DFT results

[HSE06] zinc-blende GaAs (space group No. 216), Pd(Ga), charge 0, spin 3/2, about Td symmetry, nucleus: As with 4 Ga at 2.45 to 2.46 Å, 6.18 Å from the atom with the most spin, mean of 12 alike (remark: the ground state is unsure): quadrupole coupling eQVzz/h of ⁷⁵As = 6.07 MHz, field-gradient asymmetry η = 0.01, net spin on the atom (in its Voronoi cell) = 0.031 electrons, net s spin on the atom (in its PAW sphere) = 0.002 electrons, net p spin on the atom (in its PAW sphere) = 0.018 electrons